Computed values

PBEsol predicts that La6RhCo2 (space group No. 162) has an electronic DOS in a window of about ±0.4 eV centered on the Fermi energy of 0.978 states/eV per atom.
PBEsol gives a neutral Mo antisite on the Ag site (MoAg) in Mo4Pt3Ag (space group No. 35) (32-atom cell) an electronic DOS in a window of about ±0.4 eV centered on the Fermi energy of 0.638 states/eV per atom.